DFT results

Formula; Case; Method; Remark; Initial-state As 3d binding-energy shift caused by the defect (one atom 0.9 Å from the defect's centre) [eV]; Initial-state Ga 2p binding-energy shift caused by the defect (one atom 2.6 Å from the defect's centre) [eV]; Initial-state Ga 2p binding-energy shift caused by the defect (one atom 2.8 Å from the defect's centre) [eV]; Initial-state In 3d binding-energy shift caused by the defect (one atom 2.9 Å from the defect's centre) [eV]; Initial-state O 1s binding-energy shift caused by the defect (one atom 3.0 Å from the defect's centre) [eV]; Initial-state O 1s binding-energy shift caused by the defect (one atom 3.1 Å from the defect's centre) [eV]
Al2O3 on (110) In0.5Ga0.5As; "As dangling bond (backed by two Ga and one In) with added F (charge 0; 0.9 Å into the In0.5Ga0.5As from the interface; nearest its centre are As at 0.9 Å, F at 0.9 Å and Ga at 2.6 Å) in a stack"; PBEsol on HSE06 geometries; "atoms' shifts narrowly missed their lab check; one small model of the interface; the alloy is an ordered stand-in"; 0.82; 0.04; 0.08; -0.04; -1.34; -0.21